Simulation summary

crystal & space group & system & method & ⟨d_NN⟩ [angstrom] & vertical distance between the film's topmost and bottommost nuclei [angstrom] & min. internuclear distance [angstrom] \\
\hline
NiAl2 & P21/m & (010) surface, 7.0 Å film & PBE & 2.388 & 5.755 & 2.334 \\
Ru2B3 & P63/mmc & (10-10)-oriented surface, 10.0 Å thin film & PBEsol & 2.004 & 8.165 & 1.751 \\
nickel monosilicide (NiSi) & Pmmn & (010)-oriented surface, 6.5 Å thin film & PBEsol & 2.299 & 4.876 & 2.266 \\
antifluorite sodium telluride & - & (110)-oriented surface, 10.2 Å thin film & PBEsol & 3.070 & 7.606 & 3.045 \\